DFT results

Calculations on an O atom (neighbours Zn at 1.86 Å (which has 3 O), Zn at 1.93 Å (4 O), In at 2.05 Å (5 O)) in underdense amorphous InGaZnO$_{4}$ of density 4.75 g/cm³ (defect-free, quenched sample 1, 1 eV broadening, energy scale calibrated to ZnO's measured peak) with r2SCAN with half a core hole (remark: such values missed their lab check; a learned potential made the glass) yield an E$_{onset}$ (O K-edge, σ = 0.25 Mb) of 531.51 eV, a centroid energy of the O K-edge absorption spectrum between 528 and 548 eV of 538.61 eV, a 1st peak energy in O K-XANES (of 3 peaks) of 533.7 eV, an energy position of oxygen K-edge XANES peak 2 of 3 of 537.4 eV and an O K-edge absorption peak energy (3rd of 3 peaks) of 542.9 eV.